Computed values

Formula; Symmetry; Case; Functional; Remark; Surface energy σ [J/m2]
Zr6Sb2N; Amm2, orthorhombic; (102) slab; r²SCAN; perhaps lowered by a distortion; 1.18
MgAuIn; F-43m, cubic; (110) slab; r²SCAN; -; 0.85
Mg2FeF6; P42/mnm, tetragonal; (100) slab; r2SCAN+U; -; 0.80
ordered GeTe0.75Se0.25; R3m, rhombohedral; (21-31) slab; r2SCAN+rVV10; -; 0.44